Calculated properties

LDA gives a (1 1 0)-oriented surface of MoPt2-type VNi2 (10.2 Å thick film) a work function of 4.9 eV. PBE+D3 predicts that the (010) surface of MgAl5 (space group C2/m) (8.8 Å film) has a work function of 3.7 eV. PBEsol predicts that a neutral Te-on-S antisite (site 3 of 3) in a sheet of Hf2Te3S3 (under +1% of biaxial strain in its plane, 32-atom cell) has a work function of 4.8 eV. PBE gives a (100) film of NiSi (about 8 Å thick) a work function of 4.9 eV. PBE predicts that Pb incorporated on the Bi sublattice (site 1 of 3) in a sheet of Bi3SbTe6 (substituted fraction x = 1/6) has a work function of 5.2 eV. PBE gives the (11-20) surface of CoCuSi4 (space group R-3m) (7.8 Å film) a work function of 4.6 eV. PBEsol gives the (11-20) surface of AlCu (space group P-6m2) (5.5 Å film) a work function of 4.1 eV. PBE predicts that the (100) surface of TiVO4 (space group Cmmm) (9.7 Å film) has a work function of 5.9 eV. PBEsol gives a (1 1 1)-oriented surface of L12 PtAu3 (7.0 Å thick film) a work function of 5.6 eV. PBEsol gives a film, in (001) orientation, of Co2CuAl (slab thickness of about 8 Å, indexed in the ordered cell, Al atoms nearest the surface replaced with Zn) a work function of 4.9 eV. r2SCAN predicts that a two-dimensional structure of monoclinic HfZrS2Te2 (space group Pm) (number of layers: 1) has a work function of 4.7 eV. PBEsol gives a (1 1 0)-oriented surface of rock-salt stannous selenide (space group Fm-3m) (6.4 Å thick film) a work function of 4.1 eV. Measurements on SnSe (Pnma) find a work function of 3.9 eV. revPBE predicts that a (100) film of WP (about 11 Å thick, with C for the outermost P) has a work function of 4.9 eV. PBE gives the (110) surface of Nb4TiN5 (space group I4/mmm) (6.6 Å film) a work function of 3.0 eV. PBE predicts that a sheet of HfTaSe2Te2 (space group Pm) (2 layers) (remark: doubtful) has a work function of 4.3 eV. PW91 predicts that a (1 0 0)-oriented surface of C16 Al2Cu (11.9 Å thick film) has a work function of 4.4 eV. PBE predicts that a (0 0 1)-oriented surface of monoclinic IrCoSi2 (space group P21) (9.2 Å thick film) has a work function of 4.7 eV. PBE gives a (0 1 0)-oriented surface of orthorhombic ZrTiGe2 (space group Amm2) (5.8 Å thick film) a work function of 3.8 eV. r2SCAN gives a two-dimensional structure of monoclinic ZrMoSe2Te2 (space group Pm) (thickness of 2 layers) a work function of 5.0 eV. PBEsol gives a (11-20)-oriented surface of NiAs-type nickel sulphide (5.1 Å thick film) a work function of 5.2 eV. r2SCAN gives the (010) surface of Nb4CN (space group P21/m) (4.7 Å film) a work function of 3.5 eV. r2SCAN predicts that a (1 0 0)-oriented surface of orthorhombic WMo2 (space group Fmmm) (7.8 Å thick film) has a work function of 4.1 eV. LDA predicts that a (1 0 0)-oriented surface of orthorhombic MgPb (space group Pmma) (16.0 Å thick film) has a work function of 3.7 eV. vdW-DF-cx gives a (1 1 0)-oriented surface of tetragonal RuNiAl2 (space group P4/mmm) (4.2 Å thick film) a work function of 4.7 eV.